{"compound": "amorphous SiO2 with 4.1 OH per nm²", "system": "reaction C4H12NSi* + H2 → C4H13NSi + H* at a full inhibitor layer of bis(dimethylamino)dimethylsilane (bound by SiMe2(NMe2)2 + H* → SiC4H12N* + C2H7N; 2.1 per nm²), 1.45 nm² cell", "method": "r2SCAN+rVV10", "remark": "this method missed its lab check on layers' densities and losses; one patch of a glass that a learned potential made; the slab has a lower form", "activation energy from the adsorbed state [eV]": 2.57, "energy of the transition state with respect to the separated reactants [eV]": 2.50, "adsorbed-product state energy with respect to the isolated reactants [eV]": 1.02, "overall reaction energy, separated reactants to separated products [eV]": 1.69, "energy cost of desorbing the volatile by-product [eV]": 0.67}